Mo((CH3)3CN)2(N(CH3)2)2 adsorbed on Mo(110) precovered with 5.7 CH3 per nm², 1.75 nm² surface supercell by r2SCAN+rVV10//rev-vdW-DF2 (remark: the same calculation in rev-vdW-DF2 missed its lab check on clean surfaces; it binds differently on the clean surface) => ΔE_ads relative to the clean surface (positive = weaker adsorption) 4.29 eV
adsorbed Ru(CO)4 on Ru(0001) with preadsorbed H at 9.8 atoms/nm², 1.02 nm² surface supercell by RPBE//rev-vdW-DF2 (remark: the same calculation in rev-vdW-DF2 missed its lab check on clean surfaces; a ligand is bound by another atom than usual; it may split as it lands; an adsorbed state may be short-lived) => ΔE_ads relative to the clean surface (positive = weaker adsorption) 0.36 eV
HCOO_ad on the iridium (211) facet already bearing Cp ligands at a surface density of 1.6 nm⁻², 1.82 nm² surface supercell by optB88-vdW//rev-vdW-DF2 (remark: the same calculation in rev-vdW-DF2 missed its lab check on clean surfaces; the clean surface's cell may differ in width) => ΔE_ads relative to the clean surface (positive = weaker adsorption) 0.01 eV
adsorbed CHOH on Rh(211) with preadsorbed Cl at 5.6 atoms/nm², 1.07 nm² surface supercell by RPBE//rev-vdW-DF2 (remark: the same calculation in rev-vdW-DF2 missed its lab check on clean surfaces; an adsorbed state may be short-lived) => ΔE_ads relative to the clean surface (positive = weaker adsorption) 0.66 eV